First-principles data

[PW91] (11-20)-oriented AlBN2 surface (space group P3m1, #156), 7.1 Å thick film (remark: doubtful: it includes the strain energy of another functional's geometry): surface energy = 1.05 J/m2